Calculated properties

r2SCAN meta-GGA gives Ti$_{4}$AgS$_{8}$ (R$\bar{3}$m, #166) a mean Bader basin volume V$_{Bader}$ of Ag of 19.2 Å³, a mean Bader basin volume V$_{Bader}$ of Ti of 8.8 Å³ and a mean Bader basin volume V$_{Bader}$ of S of 26.5 Å³. r2SCAN meta-GGA predicts that Mg2PdSn2 (I41/amd) has a mean Bader basin volume V$_{Bader}$ of Mg of 6.8 Å³, a mean Bader basin volume V$_{Bader}$ of Pd of 28.9 Å³ and a mean Bader basin volume V$_{Bader}$ of Sn of 32.3 Å³. r²SCAN+rVV10 gives VAg$_{2}$Rb$_{2}$Te$_{4}$ (C222, #21) a mean Bader basin volume V$_{Bader}$ of Rb of 29.6 Å³, a mean Bader basin volume V$_{Bader}$ of Ag of 24.2 Å³, a mean Bader basin volume V$_{Bader}$ of V of 12.9 Å³ and a mean Bader basin volume V$_{Bader}$ of Te of 44.5 Å³. r2SCAN meta-GGA predicts that BiAu$_{4}$Ag$_{8}$ (Pmm2, #25) has a mean Bader basin volume V$_{Bader}$ of Ag of 17.2 Å³, a mean Bader basin volume V$_{Bader}$ of Au of 20.3 Å³ and a mean Bader basin volume V$_{Bader}$ of Bi of 29.4 Å³. r2SCAN meta-GGA gives TiMg$_{14}$Y (Pm, #6) a mean Bader basin volume V$_{Bader}$ of Y of 22.0 Å³, a mean Bader basin volume V$_{Bader}$ of Mg of 21.3 Å³ and a mean Bader basin volume V$_{Bader}$ of Ti of 47.5 Å³. r²SCAN+rVV10 predicts that Na2BiInI6 (R3) has a mean Bader basin volume V$_{Bader}$ of Na of 10.2 Å³, a mean Bader basin volume V$_{Bader}$ of Bi of 24.9 Å³, a mean Bader basin volume V$_{Bader}$ of In of 30.9 Å³ and a mean Bader basin volume V$_{Bader}$ of I of 53.5 Å³. r²SCAN+rVV10 gives BaH$_{2}$S$_{8}$ (P$\bar{1}$, #2) a mean Bader basin volume V$_{Bader}$ of Ba of 28.6 Å³, a mean Bader basin volume V$_{Bader}$ of H of 6.4 Å³ and a mean Bader basin volume V$_{Bader}$ of S of 26.3 Å³. r2SCAN meta-GGA gives Zr$_{3}$ScC$_{4}$ (P2/c, #13) a mean Bader basin volume V$_{Bader}$ of Sc of 9.3 Å³, a mean Bader basin volume V$_{Bader}$ of Zr of 11.6 Å³ and a mean Bader basin volume V$_{Bader}$ of C of 15.0 Å³.